gallium arsenide GaAs, Liᵢ center, q = +1, defect density 1×10²⁰ cm⁻³, without phonon-carrier scattering / r2SCAN + T-matrix and Boltzmann transport (remark: this method missed its lab check on dopants that give free carriers; the defect's scattering is probably a little low) / κL at 200 K 54.4 W/(m·K) / κL at 400 K 26.5 W/(m·K) / κL at 600 K 17.2 W/(m·K)
TiAl3 [I4/mmm], Au migration by the vacancy mechanism, on Al's site, paired with a vacancy of Al / PBEsol on r2SCAN geometries (remark: not checked against measurements; the host rearranges differently round the pair and the lone vacancy) / binding energy of the solute–vacancy pair (positive values mean binding) 0.40 eV
2H-stacked WSe₂ (P63/mmc) in which nitrogen substitutes for 1.56% of the selenium atoms (impurity density 5.0×10²⁰ cm⁻³), layered bulk, neutral dopants in a periodic supercell, undoped r2SCAN+rVV10 lattice parameters, without SOC / LAK on r2SCAN+rVV10 geometries (remark: not checked against measurements; its carriers are neither clearly free nor bound) / magnetic moment per dopant atom 0.88 Bohr magnetons / local magnetic moment of N 0.14 Bohr magnetons / magnetic moment μNN on the neighbors of N 0.05 Bohr magnetons
low-density amorphous structure of InGaZnO₄ at 4.75 grams per cubic centimetre, O atom (bonded to 1 In and 2 Ga; 2.89 Å from the defect) at an O vacancy (charge 0; the missing O was bonded to 2 Ga and 1 Zn; nearest metals Zn at 1.3 Å, Ga at 1.6 Å, Ga at 1.7 Å, Ga at 3.5 Å and In at 3.8 Å) / DFT-r2SCAN (remark: not checked against measurements; a learned potential made the glass; with the core hole its sign may differ) / O 1s XPS binding energy shift (initial-state approximation) referenced to the mean of all O sites in the defect-free film -0.03 eV / initial-state O 1s core-level shift (CLS) from the same atom's binding energy in the pristine structure 0.03 eV